## tetragonal Mg4CdS5 (magnesium cadmium sulfide) in I-4m2, tetragonal, native S interstitial, in the growth that favours it most
r2SCAN with HSE06 band edges results
formation energy for E_F in the middle of the band gap: 1.56 eV

## (110) chalcopyrite zinc silicon nitride surface, N-terminated, with ZnSi beneath, from the bulk band edges
DFT-r2SCAN results
ionization potential: 6.53 eV

## monoclinic InGaZnO4 (indium gallium zinc oxide) in P2/m, monoclinic, substitutional F impurity at the O site complexed with a substitutional Si impurity at the Ga site, an ordered alloy
DFT-r2SCAN results
lowest obtained energy ΔE_min at 3.79 Å defect spacing and charge +2, measured from the closest-pair configuration: 0.07 eV
lowest obtained energy ΔE_min at 3.92 Å defect spacing and charge +2, measured from the closest-pair configuration: 0.05 eV
lowest obtained energy ΔE_min at 3.94 Å defect spacing and charge +2, measured from the closest-pair configuration: 0.18 eV

## Al1.875Co0.125O3 in R-3c, random alloy
DFT-r2SCAN results
V/N: 8.5 Å³/atom

## monoclinic YCo3O6 (yttrium cobalt oxide) in C2/m, monoclinic, substitutional F impurity at the O site, site 8j at 0.23 0.33 0.69
r2SCAN with HSE06 band edges results
remark: further charges may be stable
number of unpaired electrons (q = +1): 0.00
number of unpaired electrons (q = 0): 1
number of unpaired electrons (q = -1): 0.00

## Cu2HfTe2S in C2/m, S on Te's site, site 4i at 0.07 0 0.79, in the growth that favours it most
r2SCAN with HSE06 band edges results
charge-state 0 formation energy (E_F at the VB maximum): 0.24 eV

## tetragonal SrCu2(BO3)2 (strontium copper borate) in I-42m, tetragonal, (001) surface, terminated by half a plane of Sr, with CuO beneath, from the bulk band edges
DFT-r2SCAN results
electron affinity: 1.71 eV

## Mg2Au3Zn in P4/mmm, (001) surface, ending in half a plane of Zn over Au
DFT-r2SCAN results
work function: 4.16 eV

## InGa2N3 in Cmc21, Ga vacancy, in equilibrium with the phases into which the crystal would decompose
r2SCAN with HSE06 band edges results
remark: further charges may be stable
charge-state +3 formation energy (E_F at the VB maximum): 3.48 eV
charge-state +2 formation energy (E_F at the VB maximum): 4.13 eV
charge-state +1 formation energy (E_F at the VB maximum): 5.18 eV
charge-state 0 formation energy (E_F at the VB maximum): 6.39 eV
charge-state -1 formation energy (E_F at the VB maximum): 7.78 eV
charge-state -2 formation energy (E_F at the VB maximum): 9.57 eV

## monoclinic Na2Cu4S3 (sodium copper sulfide) in C2/m, monoclinic, vacant S site, site 4i at 0.35 0 0.46, in the growth that favours it most
r2SCAN with HSE06 band edges results
remark: further charges may be stable
charge-state 0 formation energy (E_F at the VB maximum): 1.60 eV

## Ag2InGaS4 in I-4, Cr on Ga's site, in the growth that favours it most
r2SCAN with HSE06 band edges results
remark: further charges may be stable
formation energy for E_F in the middle of the band gap: 1.18 eV

## In2Ni3Se2 shandite, neutral vacant In site, site 3a at 0 0 0, In-rich
DFT-r2SCAN results
formation enthalpy: 1.20 eV